First-principles data

[CAM-B3LYP] PdSeBr [C2/m, no. 12]: theoretical E_gap = 4.53 eV